Computed values

Crystal; Symmetry; Functional; Average distance between Mn and its 12 nearest neighbours [angstrom]; Average distance between Fe and its 12 nearest neighbours [angstrom]
MnFe2Co2Ni7; P2/m, monoclinic; r2SCAN; 2.513; 2.486